Crystal  Symmetry  Method  Formation energy [eV per atom]
A15 Ta₃Sn  -  DFT (r2SCAN)  -0.08
Ta₂Mo₂S₇Se  P3m1  rVV10  -1.00